The (010) surface of CoNiAl2 (space group Pmc21) (9.8 Å film) was studied in PET-OMat-S (machine-learned potential), where its surface energy per unit area equals 1.80 J m-2.
The (0001) face of β-Ge3N4 (space group P6_3/m) (4.6 Å slab) was studied in SevenNet-0 (machine-learned potential), where its surface energy per unit area equals 1.87 J m-2.
The (001) face of FePtSi2 (space group P2_1) (4.7 Å slab) was studied in WC (remark: doubtful: it includes the strain energy of another functional's geometry), where its surface energy per unit area equals 1.42 J m-2.
The (11-20) surface of VNbC2 (space group P-6m2) (8.8 Å film) was studied in DFT (PBE) (remark: doubtful: it includes the strain energy of another functional's geometry), where its surface energy per unit area equals 2.41 J m-2.
Within DFT (PBEsol), the (001) face of FeB-type MnB (space group Pnma) (4.1 Å slab) (remark: doubtful) is found to have a surface energy per unit area of 3.42 J m-2.
Within BLYP, the (110) face of anatase HfO2 (space group I4_1/amd) (7.0 Å slab) (remark: doubtful: it includes the strain energy of another functional's geometry) is found to have a surface energy per unit area of 1.67 J m-2.
The (100) surface of D023 ZrAl3 (space group I4/mmm) (6.0 Å film) was studied in DFT (PBE) (remark: doubtful: it includes the strain energy of another functional's geometry), where its surface energy per unit area equals 1.70 J m-2.
Experimentally, Al2O3 (phase not stated) has a mean surface energy of 0.905 J/m² (polycrystal). Within PBE+D3, the (001) face of theta-Al2O3 (space group C2/m) (21.7 Å slab) (remark: doubtful: it includes the strain energy of another functional's geometry) is found to have a surface energy per unit area of 1.80 J m-2.